Simulation summary

According to r2SCAN meta-GGA, a neutral O vacancy defect in orthorhombic Na2PdO2 in Immm, #71 has a ΔM_tot per vacancy of 0.00 μ_B.
At the DD-r2SCANH with spin-orbit coupling level, palmierite-type Ba3V2O8 shows an E_g^dir − E_g (DD-r2SCANH) of 0.18 eV.
At the r2SCAN meta-GGA level, the (010) orthorhombic Sc3GeSe2 surface in Immm, #71 shows a work function of 3.32 eV.
At the r2SCAN meta-GGA level, alpha-BaCaAlF7 shows a total magnetic moment per atom of 0.00 μ_B/atom.